Simulation summary

| formula | case | theory | result |
|---|---|---|---|
| the fifth transition state in the aqueous cleavage of the Si-N bond of SiF3-NHSi(OH)3 (a cluster model of silicon nitride) by water (helped by H3PO4) | 3 further explicit waters, etchant at 1 mol/L, associative path; at this point: 2 H transfers | ωB97M-V/SMD//B3LYP-D4 | Wiberg bond order (WBO) of the silicon–nitrogen bond to the leaving group 0.43; IAO charge on the central Si atom 1.95 e; leaving N atom charge (IAO) -0.97 e |
| first intermediate in the aqueous cleavage of the Si-N bond of Si(NH2)F2-N(SiH3)2 (a cluster model of silicon nitride) by HO2⁻ (keeping its O-O bond) | 3 further explicit waters, etchant at 1 mol/L, associative path; at this point: adduct | ωB97M-V/SMD//B3LYP-D4 | Wiberg bond order (WBO) of the silicon–nitrogen bond to the leaving group 0.70; IAO charge on the central Si atom 1.85 e; leaving N atom charge (IAO) -1.32 e; bond order (Wiberg) of the new Si–O linkage 0.61 |
| first activated complex in the rupture of the Si–N bond of Si(NH2)3–NH2 (a cluster mimicking silicon nitride) by OH⁻ in aqueous medium | 1 further explicit water, etchant at 1 mol/L, associative path; at this point: Si-O forms | ωB97M-V/SMD//B3LYP-D4 | Wiberg bond order (WBO) of the silicon–nitrogen bond to the leaving group 0.76; IAO charge on the central Si atom 1.70 e; leaving N atom charge (IAO) -1.06 e; Wiberg bond index of the forming Si–O bond 0.19 |
| the first transition state in the aqueous cleavage of the Si-N bond of Si(NH2)2(OH)-NH2 (a cluster model of silicon nitride) by F⁻ with NH4⁺ | 3 further explicit waters, etchant at 1 mol/L, its parts already together, associative path; at this point: Si-F forms | ωB97M-V/SMD//B3LYP-D4 | Wiberg bond order (WBO) of the silicon–nitrogen bond to the leaving group 0.50; IAO charge on the central Si atom 1.80 e; leaving N atom charge (IAO) -0.78 e; Wiberg bond index of the forming Si–F bond 0.16 |
| second saddle point on the aqueous HF2⁻/NH4⁺ cleavage path of the Si-N bond of Si(CH3)(NH2)2-NHSiH3 (cluster model of SiCN), HF2⁻ attacking | 3 further explicit waters, etchant at 1 mol/L, its parts already together, associative path; at this point: H transfer | ωB97M-V/SMD//B3LYP-D4 | Wiberg bond order (WBO) of the silicon–nitrogen bond to the leaving group 0.80; IAO charge on the central Si atom 1.72 e; leaving N atom charge (IAO) -1.17 e |
| second transition state in the aqueous cleavage of the Si-N bond of Si(NH2)2-NH in the ring Si(NH2)2NH(SiH2NH)3 (a cluster model of silicon nitride) by HF with H3O⁺ | 3 further explicit waters, etchant at 1 mol/L, its parts already together, associative path; at this point: 2 H transfers | ωB97M-V/SMD//B3LYP-D4 | Wiberg bond order (WBO) of the silicon–nitrogen bond to the leaving group 0.80; IAO charge on the central Si atom 1.72 e; leaving N atom charge (IAO) -1.17 e |